| formula | method | result |
|---|---|---|
| NV⁻ center in 3C-SiC with 5% ¹³C and 4.7% ²⁹Si under (+0.8, +0.8, 0)% strain | VASP (HSE06) and PyCCE | number of nuclear memory qubits per defect 1.09; free-induction decay time T<sub>2</sub>* 1.17 µs; Hahn-echo coherence time T<sub>2</sub> 0.860 ms |
| NV⁻ center in diamond with 3.5% ¹³C under (−2, 0, 0)% strain | r2SCAN hyperfine tensors | number of nuclear memory qubits per defect 1.37 |